First-principles data

hydroxylated (0001) surface of wurtzite ZnO with 5.6 bridging OH groups per nm², Ta atom (in C8H24N4Ta; bonded to 4 N, and to 2 O of the surface) of the adsorbed product of the step O-H* + Ta(NMe2)5 → O-Ta(NMe2)4* + HNMe2, coverage 0.92 per nm²
functional: r2SCAN+rVV10
remark: the slab has an unscreened polarization field; the product may have lower forms
shortest Ta–N bond length: 2.03 angstrom
longest Ta–N bond: 2.38 angstrom
length of the shortest bond from tantalum to surface oxygen: 1.86 angstrom
maximum Ta–O bond distance to the substrate: 2.13 angstrom
vertical distance above the highest heavy atom of the adsorbate-free surface: 1.9 angstrom

H/Ge(100)-(2×1) (1 ML, one H per dimer atom), Ta atom (in C8H24N4Ta; bonded to 4 N, and to Ge of the surface) of the adsorbed product of the step Ge-H* + Ta(NMe2)5 → Ge-Ta(NMe2)4* + HNMe2, coverage 0.78 per nm²
functional: r2SCAN+rVV10
remark: the product may have lower forms
shortest Ta–N bond length: 1.95 angstrom
longest Ta–N bond: 2.02 angstrom
distance from adsorbate Ta to the bonded surface Ge atom: 2.90 angstrom
vertical distance above the highest heavy atom of the adsorbate-free surface: 3.1 angstrom

distorted form of the adsorbate-free c-TaN(100) surface, surface Ta atom (bonded to 5 N, and to N of the adsorbate; level with the adsorbate-free surface's top heavy atom) beside adsorbed atomic N, coverage 0.65 per nm²
functional: r2SCAN+rVV10
remark: the thin slab distorts; the surface is metastable, as it has a lower form; a bond of the surface opens
shortest Ta–N bond length: 2.27 angstrom
longest Ta–N bond: 2.80 angstrom
r(Ta_surf–N_ads): 1.71 angstrom